Calculated properties

DFT-PBE run on Al₂TeO₆ (space group Cmmm) finished: ΔE vs. P42/mnm order = 77.98 meV/atom, harmonic mean of the directional hole effective masses = 2.621 m_e
PET-OMat-S (machine-learned potential) run on VCr₂O₆ (space group Cmmm) finished: ΔE vs. P42/mnm order = -1.550 meV/atom
DFT-r2SCAN run on magnesium ditantalate (space group P4̄2₁m) (remark: doubtful: it includes the strain energy of another functional's geometry) finished: ΔE vs. P42/mnm order = 21.48 meV/atom